A Br_O center in monoclinic HfO₂ (#14) (charge state +2, total spin 1/2, O site with CN = 3 (avg. O–Hf 2.08 Å), point group ≈ C1) was studied in hybrid DFT (HSE06) (remark: this charge is never the stable one), where its net spin on all the Br atoms equals 0.29 electrons, its net spin on all the Hf atoms equals -0.01 electrons and its net spin on all the O atoms equals 0.72 electrons.